{"formula": "Ba7Pd2Ag2", "sg": "Imm2", "xc": "DFT-r2SCAN", "unscreened plasma frequency [eV]": 1.63, "rms band velocity at the Fermi level [×10⁵ m/s]": 2.30, "ρλ [×10⁻¹⁶ Ω m²]": 46.1, "ħω_p,min [eV]": 1.61, "maximum plasma energy ħω_p [eV]": 1.67, "resistivity scaling figure of merit ρλ for the best axis [×10⁻¹⁶ Ω m²]": 44.4}
{"formula": "tetragonal Al₂MoO₆", "sg": "No. 136", "xc": "DFT-r2SCAN", "elastic constant C11 [GPa]": 321, "elastic constant C12 [GPa]": 199, "elastic constant C13 [GPa]": 142, "elastic constant C33 [GPa]": 516, "elastic constant C44 [GPa]": 144, "elastic constant C66 [GPa]": 232}
{"formula": "triclinic MgCr₂F₁₂", "sg": "No. 2", "xc": "r²SCAN+U+rVV10", "hole mass 17° off the bc-plane normal [m_0]": 7.7, "hole effective mass at 8° from [011] [m_0]": 11, "hole effective mass at 13° from [111̄] [m_0]": 45}
{"formula": "tetragonal Hf₂MoB₂", "sg": "No. 127", "xc": "DFT-r2SCAN", "wavelength of the reflectance dip [nm]": 530, "reflectance at the dip [%]": 39}
{"formula": "cubic Zr₄Pd₇Ga₆", "sg": "No. 229", "xc": "DFT-r2SCAN", "elastic constant C11 [GPa]": 224, "elastic constant C12 [GPa]": 114, "elastic constant C44 [GPa]": 83.1}
{"formula": "monoclinic Ca₂PtZn₂", "sg": "No. 15", "xc": "DFT-r2SCAN", "ε_1 at 633 nm": -11, "ε_2 at 633 nm": 11}
{"formula": "orthorhombic SrNiPu₂N₄", "sg": "No. 63", "xc": "DFT-r2SCAN", "Ni atomic magnetic moment μ(Ni) [Bohr magnetons]": -0.97, "Pu atomic magnetic moment μ(Pu) [Bohr magnetons]": 3.45}
{"formula": "tetragonal Ti₄TaZn₃", "sg": "No. 123", "xc": "DFT-r2SCAN", "formation enthalpy [eV/atom]": -0.16}
{"formula": "triclinic C₁₀H₁₂S₄", "sg": "No. 2", "xc": "r²SCAN+rVV10", "elastic constant C24 [GPa]": 1.3, "elastic constant C25 [GPa]": 4.4, "elastic constant C26 [GPa]": -1.8, "elastic constant C34 [GPa]": 0.4, "elastic constant C35 [GPa]": 1.2, "elastic constant C36 [GPa]": 2.2}
{"formula": "monoclinic C₈H₂₀N₂NiO₆", "sg": "No. 14", "xc": "r²SCAN+rVV10", "C 2p electron count per atom (filled states)": 2.6, "DOS-weighted average of E − E_VBM over occupied C 2p states [eV]": -6.23, "O 2p electron count per atom (filled states)": 4.7, "DOS-weighted average of E − E_VBM over occupied O 2p states [eV]": -4.59}
{"formula": "tetragonal LaPtAgSn₂", "sg": "No. 129", "xc": "DFT-r2SCAN", "compression modulus [GPa]": 95}
{"formula": "orthorhombic MgPd₃O₆", "sg": "No. 65", "xc": "DFT-r2SCAN", "conduction-band effective mass along c [m_0]": 1.5, "effective electron mass in the a direction [m_0]": 1.6, "b-axis electron effective mass [m_0]": 2.5}